{"compound": "hydrogen interstitial near the interface between orthorhombic Hf0.5Zr0.5O2(100) and amorphous SiO2", "system": "6.2 Å into the orthorhombic Hf0.5Zr0.5O2 from interface 2, bonded to 1 O at charge +1, bonded to 1 Hf + 1 Zr at charge -1, Fermi level at the VBM of orthorhombic Hf0.5Zr0.5O2, against H2 molecules", "method": "HISS", "remark": "one site in one model; not checked against measurements", "formation energy (charge -1) [eV]": 5.73}
{"compound": "wurtzite gallium nitride", "system": "Ce replacing Ga, charge +1, no free-carrier scattering, 1e20 defects/cm³, 300 K, relaxation-time approximation", "method": "PBEsol (partly with r2SCAN force constants) + T-matrix and Boltzmann transport", "remark": "the same calculation in r2SCAN missed its lab check on dopants that give free carriers; the defect's scattering is probably a little low", "phonon frequency (below which 50% of the heat is carried) [THz]": 4.0, "phonon mean free path (below which 50% of the heat is carried) [nm]": 140}
{"compound": "hydroxylated α-cristobalite SiO2(101) (single silanols, 4.9 OH/nm²)", "system": "band of the Si-O stretch of O bonded to Hf and Si (mixed with the Hf-O stretch of O bonded to Hf and Si; one mode per cell) at the reacting site after the step O-Hf(NEtMe)(OH)2* + H2O → O-Hf(OH)3* + HNEtMe (earlier: Hf(NEtMe)4 binds at O-H and loses NEtMe as HNEtMe, then H2O replaces the grafted group's NEtMe with OH, releasing HNEtMe (twice)), 1.6 nm² cell", "method": "GGA-PBEsol", "remark": "such values missed their lab check in r2SCAN+rVV10; the product may have lower forms", "harmonic wavenumber [cm-1]": 1025}
{"compound": "the reaction ScCp2Cl* → ScCp2* + Cl* on Al/Sc-terminated Al3Sc(111) precovered with 6.9 Cl per nm²", "system": "2.03 nm² cell", "method": "r2SCAN+rVV10//rev-vdW-DF2", "remark": "the same calculation in rev-vdW-DF2 missed its lab check on clean surfaces' barriers; the barrier may be too high, as the path starts above the reactants' lowest state", "energy of the transition state less that on the clean surface, both relative to the gas [eV]": 0.73}